First-principles data

Q: What does DD-PBE0 on r2SCAN+rVV10 geometries give for the 8-formula-unit BaTiO₃ perovskite supercell with 2 Sr substituted for Ba and 2 Zr for Ti (one quasi-random cell, stress-free, space group Cm) (remark: not checked against measurements)?
A: The calculated bandgap is 4.09 eV.

Task: estimate the HSE06 hybrid DFT result for polar orthorhombic (Pca21) HfO2 with Y on 6.25% of the cation sites and W on 3.12% of the cation sites (stress-free, one quasi-random Hf29Y2WO64 cell) (remark: not checked against measurements).
Answer: calculated bandgap (counting any defect levels) 4.10 eV

Task: estimate the rev-vdW-DF2 result for monolayer H-MoTe2 on a polar monolayer of α-In2Se3 (2×2 on √3×√3 cells, rotated by 30°, the polar layer strained to fit, the polar layer's dipole away from H-MoTe2, which lies on its sixfold side) (remark: not checked against measurements; rough, as the gap is nearly or fully closed; a negative gap means that bands overlap).
Answer: calculated bandgap -0.03 eV

Task: estimate the HSE06 on r2SCAN+rVV10 geometries result for polar orthorhombic (Pca21) Hf₀.₅Zr₀.₅O₂ with Sr on 3.12% of the cation sites and compensating vacancies on 1.56% of the O sites (clamped to the polar phase's (111) plane at 0% biaxial strain, in its own lowest orientation, one quasi-random Zr16Hf15SrO63 cell) (remark: not checked against measurements).
Answer: calculated bandgap (counting any defect levels) 5.16 eV